## bare CoSi2(111), ending in a Si-Co-Si trilayer, surface Si atom (bonded to Co, and to F and N of the adsorbate; 0.6 Å above the adsorbate-free surface's top heavy atom) beside reacted NF3 (split into N (on Co and Si) and 3 × F (on Si)), coverage 0.91 per nm²
r²SCAN+rVV10 results
remark: other products may be lower
bond length Si-Co: 2.13 Å
bond length Si-F (to the adsorbate): 1.59 Å
bond length Si-N (to the adsorbate): 1.70 Å